Simulation summary

1. AsP (Fm-3m, No. 225): G0W0@r2SCAN inelastic lifetime τ of 2 eV electrons in the G0W0 approximation 13.6 fs, hot-electron inelastic mean free path at 2 eV calculated with G0W0 22.8 nm, hot-electron inelastic mean free path at 5 eV calculated with G0W0 4.4 nm, τh at 2 eV (G₀W₀) 12.2 fs, inelastic mean free path (IMFP) of 2 eV holes from G₀W₀ 17.2 nm
2. BaSrAuP (F-43m, No. 216): r2SCAN+rVV10 net spin moment 0.00 Bohr magnetons per atom
3. AgGa2Si2As5 (Cc): r2SCAN meta-GGA calculated smallest valence-to-conduction band separation at the same k-point 0.43 eV
4. Cs2Te (Pnma, No. 62): HSE06 hybrid DFT calculated energy band gap 2.65 eV; vs observed: band gap = 3.3 eV
5. Ba8Pt3Cu (R-3m): optB86b-vdW formation energy -0.50 eV atom⁻¹
6. KBa5Hf5NbO18 (Pmmm): r2SCAN meta-GGA static dielectric constant ε0 48.9
7. TlAlSiO4 (Pnma, No. 62): DD-RSH-CAM with spin-orbit coupling calculated energy band gap 6.15 eV
8. Zr4O5N2 (Aea2, No. 41): r2SCAN meta-GGA formation energy -3.06 eV atom⁻¹